With PW91, we obtain for cadmium(II) selenide (CdSe) [Fm-3m, No. 225] (+1.2% uniaxial strain along [111]) (remark: doubtful) an electronic DOS in a window of about ±0.2 eV centered on the Fermi energy of 0.191 states/eV per atom.